Computed values

At the G0W0@ωB97X-D3(BJ)//ωB97X-D3(BJ) level, gaseous NiCl2(OH2) (name: aquadichloronickel) (remark: not checked against measurements) shows a binding energy of occupied level 1 (counted from the highest, with levels of like energy grouped) of 10.7 eV, a binding energy of occupied level 2 (counted from the highest, with levels of like energy grouped) of 11.0 eV, a binding energy of occupied level 3 (counted from the highest, with levels of like energy grouped) of 11.1 eV, a binding energy of occupied level 4 (counted from the highest, with levels of like energy grouped) of 11.2 eV, a binding energy of occupied level 5 (counted from the highest, with levels of like energy grouped) of 11.2 eV and a binding energy of occupied level 6 (counted from the highest, with levels of like energy grouped) of 11.5 eV.